First-principles data

Sn4S5Se3 [Cm], neutral Sn interstitial, 24-atom cell, from the pure elements; DFT-PBE (remark: doubtful: it includes the strain energy of another functional's geometry); energy of formation 0.16 eV
AlGaP2 [P4/mmm], neutral P interstitial, 32-atom cell, from the pure elements; PET-OMAD-S (machine-learned potential); energy of formation 1.18 eV
AgAlO$_{12}$Sb$_4$ [P2/m], neutral vacant antimony site (site 1 of 2), 36-atom cell, from the pure elements; DFT-r2SCAN (remark: doubtful: it includes the strain energy of another functional's geometry); energy of formation 9.65 eV
HfS$_2$Se$_2$Zr [P$\bar{3}$m1], neutral vacant sulfur site, 24-atom cell, from the pure elements; PBE+D3(BJ); energy of formation 3.99 eV
STe$_3$Zn$_4$ [P$\bar{4}$3m], neutral sulfur self-interstitial, 32-atom cell, from the pure elements; PET-OMat-S (machine-learned potential); energy of formation 0.93 eV
PdPtSi$_2$ [Pmc2$_1$], neutral vacant platinum site, under -2% of biaxial strain in the (001) plane (on the ordered crystal's own axes), 32-atom cell, from the pure elements; DFT (LDA) (remark: doubtful: it includes the strain energy of another functional's geometry); energy of formation 2.18 eV
ZrTiS2Se2 [P-3m1], neutral Zr vacancy, 24-atom cell, from the pure elements; r²SCAN+rVV10 (remark: doubtful: it includes the strain energy of another functional's geometry); energy of formation 9.58 eV
Ge$_5$N$_8$Si [I$\bar{4}$], neutral vacant germanium site (site 2 of 2), 28-atom cell, from the pure elements; PET-OMat-S (machine-learned potential); energy of formation 7.77 eV
AsGa$_6$P$_2$Sb$_3$ [Pm], neutral gallium on the phosphorus site (site 1 of 2), 24-atom cell, from the pure elements; PBE+D3(BJ) (remark: doubtful: it includes the strain energy of another functional's geometry); energy of formation 1.39 eV
Al4HfZrC5 [R3m], neutral Al vacancy (site 1 of 4), 33-atom cell, from the pure elements; DFT-r2SCAN; energy of formation 6.70 eV
NbSe$_2$Te$_2$W [P$\bar{6}$m2], neutral tellurium on the selenium site, 24-atom cell, from the pure elements; DFT (LDA) (remark: doubtful: it includes the strain energy of another functional's geometry); energy of formation 0.39 eV
Hf$_3$N$_4$Ti [Pm$\bar{3}$m], neutral hafnium on the titanium site, 32-atom cell, from the pure elements; PET-OMAD-S (machine-learned potential); energy of formation -0.04 eV